an inverse Heusler Mn2CoSb(110) slab (film thickness 8.3 Å) was studied in HSE03 (remark: doubtful), where its vacuum work function equals 4.39 eV.